{"formula": "4H-carborundum", "case": "Ni interstitial defect, spin-polarized, total moment 2 μB at charge state +2 and 1 μB at charge state +1, not the lowest-energy structure but a metastable one at charge state +1", "xc": "r2SCAN meta-GGA", "remark": "such energies were too low in their lab check", "vertical emission energy for radiative electron capture at charge state +2 [eV]": 1.88, "vertical valence-band-to-defect transition energy, initial charge +2 [eV]": 0.72}
{"formula": "monoclinic hafnium(IV) oxide", "case": "Au interstitial defect, M_tot = 0 μ_B at q = +3, M_tot = 1 μ_B at q = +2", "xc": "r2SCAN meta-GGA", "remark": "one charge is never the lowest (negative U); the host also self-traps holes; such energies were too low in their lab check", "Eem for hole capture at q = +2 (vertical, if radiative) [eV]": 0.30, "vertical valence-band-to-defect transition energy, initial charge +3 [eV]": 2.74}
{"formula": "beta-gallium sesquioxide", "case": "substitutional Te impurity at the O site, O sublattice position coordinated by 3 Ga atoms, mean separation 1.91 Å, total spin magnetization 1 μB (charge state +1), 0 μB (charge state 0)", "xc": "r2SCAN meta-GGA", "remark": "one charge is never the lowest (negative U); the host also self-traps holes; such energies were too low in their lab check", "Eem for hole capture at q = 0 (vertical, if radiative) [eV]": 0.50, "vertical valence-band-to-defect transition energy, initial charge +1 [eV]": 2.36}
{"formula": "A-type lanthanum sesquioxide", "case": "substitutional Zn impurity at the La site, M_tot = 1 μ_B at q = 0, M_tot = 0 μ_B at q = -1", "xc": "r2SCAN meta-GGA", "remark": "the same atoms are lower as another defect; such energies were too low in their lab check", "vertical emission energy for radiative electron capture at charge state 0 [eV]": 3.30}
{"formula": "wurtzite GaN", "sg": "P63mc", "case": "Li on Ga's site, net spin 3 μB at charge +1 and 2 μB at charge 0", "xc": "HISS", "remark": "the same atoms are lower as another defect; the spin is unsure; such values missed their lab check", "vertical emission energy for radiative electron capture at charge state +1 [eV]": 2.81, "vertical valence-band-to-defect transition energy, initial charge +1 [eV]": 1.24}
{"formula": "α-quartz SiO2", "sg": "P3221", "case": "interstitial Au, net spin 1 μB at charge 0 and 0 μB at charge -1, in a metastable form at charge -1", "xc": "r2SCAN meta-GGA", "remark": "one charge is never the lowest (negative U); such energies were too low in their lab check", "vertical emission energy for radiative electron capture at charge state 0 [eV]": 1.38, "E_abs for electron photoemission to the conduction band from q = -1 (vertical) [eV]": 3.80, "Eem for hole capture at q = -1 (vertical, if radiative) [eV]": 2.80, "vertical valence-band-to-defect transition energy, initial charge 0 [eV]": 5.22}
{"formula": "zincblende Si0.5Ge0.5", "case": "Si vacancy defect, atomically ordered alloy, net magnetization 1 μB/cell (q = +1), 0 μB/cell (q = 0)", "xc": "DD-r²SCAN", "remark": "the spin is unsure; a lower electronic state was found; such values missed their lab check", "vertical emission energy for radiative electron capture at charge state +1 [eV]": 0.74, "vertical valence-band-to-defect transition energy, initial charge +1 [eV]": 0.35}
{"formula": "monoclinic zirconium(IV) oxide", "sg": "P21/c", "case": "substitutional Rh impurity at the Zr site, M_tot = 1 μ_B at q = -2, M_tot = 0 μ_B at q = -3", "xc": "r2SCAN meta-GGA", "remark": "one charge is never the lowest (negative U); such energies were too low in their lab check", "vertical emission energy for radiative electron capture at charge state -2 [eV]": 0.21, "E_abs for electron photoemission to the conduction band from q = -3 (vertical) [eV]": 1.82}
{"formula": "c-elemental silicon", "case": "substitutional Ni atom, M_tot = 1 μ_B at q = -1, M_tot = 2 μ_B at q = -2", "xc": "HISS", "remark": "the spin is unsure; such values missed their lab check", "vertical emission energy for radiative electron capture at charge state -1 [eV]": 0.15, "E_abs for electron photoemission to the conduction band from q = -2 (vertical) [eV]": 0.42, "Eem for hole capture at q = -2 (vertical, if radiative) [eV]": 1.01, "vertical valence-band-to-defect transition energy, initial charge -1 [eV]": 1.27}
{"formula": "bixbyite diindium trioxide", "case": "substitutional P impurity at the O site, M_tot = 1 μ_B at q = +2, M_tot = 0 μ_B at q = +1", "xc": "r2SCAN meta-GGA", "remark": "it has rearranged away from the named sites; one charge is never the lowest (negative U); the host also self-traps holes; such energies were too low in their lab check", "Eem for hole capture at q = +1 (vertical, if radiative) [eV]": 0.22, "vertical valence-band-to-defect transition energy, initial charge +2 [eV]": 1.66}
{"formula": "alpha-aluminum(III) oxide", "case": "interstitial O, M_tot = 1 μ_B at q = -1, M_tot = 0 μ_B at q = -2", "xc": "DD-r²SCAN", "remark": "one charge is never the lowest (negative U); such values missed their lab check", "vertical emission energy for radiative electron capture at charge state -1 [eV]": 2.07, "E_abs for electron photoemission to the conduction band from q = -2 (vertical) [eV]": 8.35, "Eem for hole capture at q = -2 (vertical, if radiative) [eV]": 1.80, "vertical valence-band-to-defect transition energy, initial charge -1 [eV]": 8.08}
{"formula": "β-trisilicon tetranitride", "case": "substitutional Ir impurity at the Si site, M_tot = 2 μ_B at q = -1, M_tot = 1 μ_B at q = -2", "xc": "DD-r²SCAN", "remark": "the spin is unsure; such values missed their lab check", "vertical emission energy for radiative electron capture at charge state -1 [eV]": 1.59, "E_abs for electron photoemission to the conduction band from q = -2 (vertical) [eV]": 3.23, "Eem for hole capture at q = -2 (vertical, if radiative) [eV]": 3.72, "vertical valence-band-to-defect transition energy, initial charge -1 [eV]": 5.36}
{"formula": "InGaZnO4 (indium gallium zinc oxide)", "sg": "P2/m", "case": "substitutional Li impurity at the Zn site, no cation disorder, net spin moment per supercell 1 μB in charge state 0 and 0 μB in charge state -1", "xc": "HISS", "remark": "such values missed their lab check", "vertical emission energy for radiative electron capture at charge state 0 [eV]": 1.30, "vertical valence-band-to-defect transition energy, initial charge 0 [eV]": 2.74}
{"formula": "diamond-cubic germanium", "sg": "Fd-3m", "case": "substitutional Fe atom, M_tot = 5 μ_B at q = -1, M_tot = 4 μ_B at q = -2", "xc": "r2SCAN meta-GGA", "remark": "one charge would lose its carrier to a band; such energies were too low in their lab check", "Eem for hole capture at q = -2 (vertical, if radiative) [eV]": 0.45}
{"formula": "zinc-blende GaP", "sg": "F-43m", "case": "Ru on Ga's site, net spin 2 μB at charge -1 and 3 μB at charge -2", "xc": "HISS", "remark": "the spin is unsure; such values missed their lab check", "vertical emission energy for radiative electron capture at charge state -1 [eV]": 0.34, "E_abs for electron photoemission to the conduction band from q = -2 (vertical) [eV]": 0.72, "Eem for hole capture at q = -2 (vertical, if radiative) [eV]": 1.82, "vertical valence-band-to-defect transition energy, initial charge -1 [eV]": 2.20}
{"formula": "zinc-blende GaAs", "sg": "F-43m", "case": "Si on Ga's site next to a vacancy of As, net spin 1 μB at charge +1 and 0 μB at charge 0", "xc": "DD-r²SCAN", "remark": "one charge is never the lowest (negative U); such values missed their lab check", "vertical emission energy for radiative electron capture at charge state +1 [eV]": 0.67, "E_abs for electron photoemission to the conduction band from q = 0 (vertical) [eV]": 1.26, "Eem for hole capture at q = 0 (vertical, if radiative) [eV]": 0.09, "vertical valence-band-to-defect transition energy, initial charge +1 [eV]": 0.68}
{"formula": "ordered Hf0.5Zr0.5O2", "sg": "Pc", "case": "substitutional W impurity at the Hf site, M_tot = 1 μ_B at q = -3, M_tot = 0 μ_B at q = -4", "xc": "HISS", "remark": "the host also self-traps holes; such values missed their lab check", "Eem for hole capture at q = -4 (vertical, if radiative) [eV]": 4.90}